Computed values

crystal	space group	functional	density of states within about 0.2 eV of the Fermi energy [states/eV per atom]
trigonal tin lead silicide SnPb₅Si₂	P3m1	DFT-PBE	0.272